Task: estimate the r²SCAN result for CsS$_{2}$IO$_{8}$ (C2/m).
Answer: O 2p orbital occupancy per atom 4.8 and VBM-referenced center of mass of the occupied O 2p partial DOS -2.99 eV

Q: What does r²SCAN+rVV10 give for Sr2ZnBiSb (Cmc21)?
A: The Sb 5s orbital occupancy per atom is 1.8, the VBM-referenced center of mass of the occupied Sb 5s partial DOS is -8.99 eV, the Sb 5p orbital occupancy per atom is 4.8 and the VBM-referenced center of mass of the occupied Sb 5p partial DOS is -1.89 eV.

Q: What does r²SCAN give for Pd8Bi2S (Immm)?
A: The S 3p orbital occupancy per atom is 4.3 and the band center ε_3p − E$_{F}$ of occupied S states is -6.12 eV.

Q: What does r²SCAN give for PtSc$_{2}$Y (Cmcm)?
A: The Y 4d orbital occupancy per atom is 2.1, the band center ε_4d − E$_{F}$ of occupied Y states is -1.32 eV, the Sc 3d orbital occupancy per atom is 1.8, the band center ε_3d − E$_{F}$ of occupied Sc states is -1.58 eV, the Pt 5d orbital occupancy per atom is 8.9 and the band center ε_5d − E$_{F}$ of occupied Pt states is -3.87 eV.

Task: estimate the r²SCAN result for MnScGe (Pnma).
Answer: Ge 4p orbital occupancy per atom 3.6 and band center ε_4p − E$_{F}$ of occupied Ge states -2.97 eV

Q: What does r²SCAN give for Ni$_{9}$Cr$_{2}$As (P$\bar{1}$)?
A: The As 4p orbital occupancy per atom is 3.8 and the band center ε_4p − E$_{F}$ of occupied As states is -5.65 eV.

Task: estimate the r²SCAN+rVV10 result for Hg$_{2}$TlRbSe$_{4}$ (I222).
Answer: Rb 4p orbital occupancy per atom 6.0, VBM-referenced center of mass of the occupied Rb 4p partial DOS -9.69 eV, Tl 6s orbital occupancy per atom 1.2, VBM-referenced center of mass of the occupied Tl 6s partial DOS -5.82 eV, Tl 6p orbital occupancy per atom 1.6 and Hg 5d orbital occupancy per atom 9.9

Task: estimate the r²SCAN+rVV10 result for Sr5Bi3Br (P63/mcm).
Answer: Bi 6s orbital occupancy per atom 1.8, VBM-referenced center of mass of the occupied Bi 6s partial DOS -10.69 eV, Bi 6p orbital occupancy per atom 4.9, VBM-referenced center of mass of the occupied Bi 6p partial DOS -2.14 eV, Br 4p orbital occupancy per atom 5.7 and VBM-referenced center of mass of the occupied Br 4p partial DOS -5.95 eV

Task: estimate the r²SCAN+U result for IrGa$_{2}$CoO$_{8}$ (Cmmm).
Answer: Co 3d orbital occupancy per atom 6.9, band center ε_3d − E$_{F}$ of occupied Co states -3.96 eV, Ga 4s orbital occupancy per atom 0.5, band center ε_4s − E$_{F}$ of occupied Ga states -6.70 eV, Ga 4p orbital occupancy per atom 0.7 and band center ε_4p − E$_{F}$ of occupied Ga states -4.79 eV

Task: estimate the r²SCAN+rVV10 result for AcBaSbTe (R3m).
Answer: Ba 5p orbital occupancy per atom 6.0, VBM-referenced center of mass of the occupied Ba 5p partial DOS -13.12 eV, Ac 6d orbital occupancy per atom 1.9, Ac 5f orbital occupancy per atom 0.4, VBM-referenced center of mass of the occupied Ac 5f partial DOS -2.04 eV and Sb 5s orbital occupancy per atom 1.6

Task: estimate the r²SCAN+U result for VSb$_{3}$P$_{6}$O$_{24}$ (R3).
Answer: V 3d orbital occupancy per atom 3.0, VBM-referenced center of mass of the occupied V 3d partial DOS -2.15 eV, Sb 5s orbital occupancy per atom 0.6, VBM-referenced center of mass of the occupied Sb 5s partial DOS -12.36 eV, Sb 5p orbital occupancy per atom 1.1 and VBM-referenced center of mass of the occupied Sb 5p partial DOS -8.91 eV

Q: What does r²SCAN give for Hf3NiPd3As4 (Pm)?
A: The Hf 5d orbital occupancy per atom is 3.1, the band center ε_5d − E$_{F}$ of occupied Hf states is -3.30 eV, the Ni 3d orbital occupancy per atom is 8.9, the band center ε_3d − E$_{F}$ of occupied Ni states is -2.10 eV, the Pd 4d orbital occupancy per atom is 9.2 and the band center ε_4d − E$_{F}$ of occupied Pd states is -3.95 eV.

Task: estimate the r²SCAN result for BaAgGe2 (Cmcm).
Answer: Ge 4p orbital occupancy per atom 3.3 and band center ε_4p − E$_{F}$ of occupied Ge states -2.76 eV

Q: What does r²SCAN give for η6-Sn$_{4}$Cu$_{5}$?
A: The Cu 3d orbital occupancy per atom is 9.7, the band center ε_3d − E$_{F}$ of occupied Cu states is -3.63 eV, the Sn 5s orbital occupancy per atom is 1.6, the band center ε_5s − E$_{F}$ of occupied Sn states is -7.43 eV, the Sn 5p orbital occupancy per atom is 2.9 and the band center ε_5p − E$_{F}$ of occupied Sn states is -3.60 eV.

Q: What does r²SCAN give for BaSrIn (I4mm)?
A: The Ba 5p orbital occupancy per atom is 6.0, the band center ε_5p − E$_{F}$ of occupied Ba states is -14.49 eV, the In 5s orbital occupancy per atom is 1.7, the band center ε_5s − E$_{F}$ of occupied In states is -5.12 eV, the In 5p orbital occupancy per atom is 3.0 and the band center ε_5p − E$_{F}$ of occupied In states is -1.08 eV.

Task: estimate the r²SCAN+U+rVV10 result for CuCs$_{4}$Sb$_{2}$Br$_{12}$ (C2/m).
Answer: Sb 5p orbital occupancy per atom 2.2, Br 4p orbital occupancy per atom 5.5 and band center ε_4p − E$_{F}$ of occupied Br states -2.43 eV

Q: What does r²SCAN give for HfCuGa2 (P4/mmm)?
A: The Hf 5d orbital occupancy per atom is 3.4, the band center ε_5d − E$_{F}$ of occupied Hf states is -2.55 eV, the Cu 3d orbital occupancy per atom is 9.7, the band center ε_3d − E$_{F}$ of occupied Cu states is -3.15 eV, the Ga 4s orbital occupancy per atom is 1.1 and the band center ε_4s − E$_{F}$ of occupied Ga states is -6.84 eV.

Task: estimate the r²SCAN result for Al$_{2}$Ga$_{2}$Pr (I4/mmm).
Answer: Pr 5d orbital occupancy per atom 2.3, band center ε_5d − E$_{F}$ of occupied Pr states -2.45 eV, Ga 4s orbital occupancy per atom 1.0, band center ε_4s − E$_{F}$ of occupied Ga states -7.14 eV, Ga 4p orbital occupancy per atom 2.3 and band center ε_4p − E$_{F}$ of occupied Ga states -3.49 eV

Task: estimate the r²SCAN+rVV10 result for C8H14CaN4O8S2 (P-1).
Answer: H 1s orbital occupancy per atom 0.4, VBM-referenced center of mass of the occupied H 1s partial DOS -7.46 eV, S 3p orbital occupancy per atom 4.4 and VBM-referenced center of mass of the occupied S 3p partial DOS -1.63 eV

Q: What does r²SCAN give for Al$_{2}$Ir$_{2}$Ca (P4/mbm)?
A: The Ir 5d orbital occupancy per atom is 8.3, the band center ε_5d − E$_{F}$ of occupied Ir states is -2.87 eV, the Al 3p orbital occupancy per atom is 2.3 and the band center ε_3p − E$_{F}$ of occupied Al states is -4.05 eV.

Task: estimate the r²SCAN+rVV10 result for RhBi2 (Pnnm).
Answer: Rh 4d orbital occupancy per atom 8.5, band center ε_4d − E$_{F}$ of occupied Rh states -2.49 eV, Bi 6s orbital occupancy per atom 1.8, band center ε_6s − E$_{F}$ of occupied Bi states -11.02 eV, Bi 6p orbital occupancy per atom 3.1 and band center ε_6p − E$_{F}$ of occupied Bi states -2.96 eV

Task: estimate the r²SCAN result for Ga$_{3}$Ir$_{2}$Co (P4/mmm).
Answer: Ga 4p orbital occupancy per atom 2.2 and band center ε_4p − E$_{F}$ of occupied Ga states -5.11 eV

Q: What does r²SCAN give for AlIr$_{2}$Mn$_{2}$Ti$_{2}$Si (P$\bar{4}$m2)?
A: The Ti 3d orbital occupancy per atom is 2.9, the band center ε_3d − E$_{F}$ of occupied Ti states is -2.85 eV, the Mn 3d orbital occupancy per atom is 6.1, the band center ε_3d − E$_{F}$ of occupied Mn states is -1.66 eV, the Ir 5d orbital occupancy per atom is 8.0 and the band center ε_5d − E$_{F}$ of occupied Ir states is -4.06 eV.

Q: What does r²SCAN+rVV10 give for Ca$_{2}$BrCl$_{3}$ (C2/m)?
A: The Br 4p orbital occupancy per atom is 5.7, the VBM-referenced center of mass of the occupied Br 4p partial DOS is -0.79 eV, the Cl 3p orbital occupancy per atom is 5.8 and the VBM-referenced center of mass of the occupied Cl 3p partial DOS is -1.63 eV.

Task: estimate the r²SCAN result for La6Ir4Pd (I-42m).
Answer: La 5d orbital occupancy per atom 2.1, band center ε_5d − E$_{F}$ of occupied La states -2.44 eV, La 4f orbital occupancy per atom 0.2, band center ε_4f − E$_{F}$ of occupied La states -2.07 eV, Ir 5d orbital occupancy per atom 8.1 and band center ε_5d − E$_{F}$ of occupied Ir states -2.32 eV

Q: What does r²SCAN give for tetragonal In8PdCe2 (P4/mmm)?
A: The Ce 5d orbital occupancy per atom is 2.6, the band center ε_5d − E$_{F}$ of occupied Ce states is -2.31 eV, the Ce 4f orbital occupancy per atom is 1.1, the band center ε_4f − E$_{F}$ of occupied Ce states is -0.44 eV, the Pd 4d orbital occupancy per atom is 9.3 and the band center ε_4d − E$_{F}$ of occupied Pd states is -3.63 eV.

Task: estimate the r²SCAN result for Zr3AuC (Cmcm).
Answer: Zr 4d orbital occupancy per atom 2.9, band center ε_4d − E$_{F}$ of occupied Zr states -2.14 eV, Au 5d orbital occupancy per atom 9.5, band center ε_5d − E$_{F}$ of occupied Au states -5.34 eV, C 2p orbital occupancy per atom 3.3 and band center ε_2p − E$_{F}$ of occupied C states -3.07 eV

Task: estimate the r²SCAN+rVV10 result for LiPbPaS4 (Imma).
Answer: S 3p orbital occupancy per atom 4.5 and VBM-referenced center of mass of the occupied S 3p partial DOS -2.12 eV

Q: What does r²SCAN give for Ni$_{6}$CaGe$_{4}$ (P$\bar{6}$m2)?
A: The Ni 3d orbital occupancy per atom is 8.9, the band center ε_3d − E$_{F}$ of occupied Ni states is -2.22 eV, the Ge 4s orbital occupancy per atom is 1.5, the band center ε_4s − E$_{F}$ of occupied Ge states is -9.50 eV, the Ge 4p orbital occupancy per atom is 3.2 and the band center ε_4p − E$_{F}$ of occupied Ge states is -4.07 eV.

Q: What does r²SCAN give for GaPdCa$_{2}$ (P2$_{1}$/m)?
A: The Pd 4d orbital occupancy per atom is 9.5, the band center ε_4d − E$_{F}$ of occupied Pd states is -3.16 eV, the Ga 4s orbital occupancy per atom is 1.6, the band center ε_4s − E$_{F}$ of occupied Ga states is -6.19 eV, the Ga 4p orbital occupancy per atom is 3.0 and the band center ε_4p − E$_{F}$ of occupied Ga states is -1.79 eV.

Q: What does r²SCAN give for NaPaAs$_{2}$O$_{8}$ (I$\bar{4}$m2)?
A: The As 4p orbital occupancy per atom is 1.1, the VBM-referenced center of mass of the occupied As 4p partial DOS is -4.40 eV, the O 2p orbital occupancy per atom is 4.8 and the VBM-referenced center of mass of the occupied O 2p partial DOS is -2.00 eV.

Task: estimate the r²SCAN+rVV10 result for BiSr$_{3}$P (Pnma).
Answer: Bi 6s orbital occupancy per atom 1.8, VBM-referenced center of mass of the occupied Bi 6s partial DOS -9.45 eV, Bi 6p orbital occupancy per atom 4.9, VBM-referenced center of mass of the occupied Bi 6p partial DOS -0.84 eV, P 3p orbital occupancy per atom 5.0 and VBM-referenced center of mass of the occupied P 3p partial DOS -1.03 eV